Calculated properties

When orthorhombic Co2NiGe2 (No. 51) is calculated with r²SCAN, the electrons per atom (filled shells, Co 3d) is 8.0, the band centre from the Fermi level (filled shells, Co 3d) is -1.95 eV, the electrons per atom (filled shells, Ni 3d) is 8.9, the band centre from the Fermi level (filled shells, Ni 3d) is -1.89 eV, the electrons per atom (filled shells, Ge 4s) is 1.5 and the band centre from the Fermi level (filled shells, Ge 4s) is -9.42 eV.
We ran r²SCAN+rVV10 on monoclinic Rb4HBr2Cl (No. 10) and found that its mean Bader basin volume (Rb) is 30.4 Å³, its mean Bader basin volume (H) is 26.6 Å³, its mean Bader basin volume (Br) is 47.7 Å³ and its mean Bader basin volume (Cl) is 39.4 Å³.
We ran r²SCAN on rhombohedral Ba7Ti2Nb4O21 (No. 166) and found that its mean Bader charge (Ba) is 1.60 e, its mean Bader charge (Ti) is 2.29 e, its mean Bader charge (Nb) is 2.77 e and its mean Bader charge (O) is -1.28 e.
When monoclinic Sr2GeSbAs (No. 11) is calculated with r²SCAN+rVV10, the formation energy is -0.90 eV/atom.
When Ti2CoPd (P4/mmm) is calculated with r²SCAN, the mean Bader charge (Ti) is 1.35 e, the mean Bader charge (Co) is -1.28 e and the mean Bader charge (Pd) is -1.41 e.
When orthorhombic RbNaCe2S4 (No. 74) is calculated with r²SCAN+rVV10, the electron mass (along a) is 0.90 m_e, the electron mass (along b) is 1.1 m_e and the electron mass (along c) is 1.1 m_e.
When orthorhombic RbK2Sn2Br7 (No. 44) is calculated with r²SCAN+rVV10, the electron mass (along a) is 0.12 m_e and the electron mass (along c) is 1.6 m_e.
When tetragonal Y2TaPt9 (No. 123) is calculated with r²SCAN, the states at the Fermi level per eV per atom of its element (Y 4d) is 0.068, the states at the Fermi level per eV per atom of its element (Ta 5d) is 0.15 and the states at the Fermi level per eV per atom of its element (Pt 5d) is 0.32.
We ran r²SCAN on LaZnGa2Al (I-4m2) and found that its mean Bader basin volume (La) is 23.1 Å³, its mean Bader basin volume (Zn) is 17.4 Å³, its mean Bader basin volume (Ga) is 23.3 Å³ and its mean Bader basin volume (Al) is 12.3 Å³.
When Pb2Mn3O8 (C2/m) is calculated with HSE06, the calculated band gap is 2.08 eV.
When hexagonal VS2 (No. 187) is calculated with r²SCAN+rVV10 shifted to the HSE06 gap, the refractive index at long wavelengths is 3.57, the electronic permittivity is 12.8, the refractive index at 589 nm is 3.35, the birefringence at long wavelengths is 0.835, the birefringence at 589 nm is 0.845 and the onset of direct absorption at 1 per μm is 0.95 eV.
When Na2ScGaBr6 (R3) is calculated with r²SCAN+rVV10 shifted to the HSE06 gap, the onset of direct absorption at 1 per μm is 3.50 eV, the calculated onset above band gap is 0.12 eV, the onset of direct absorption at 10 per μm is 3.52 eV, the direct absorption at 589 nm is 0.00 per μm and the efficiency of an ideal solar cell 0.5 μm thick by direct absorption is 1.2 %.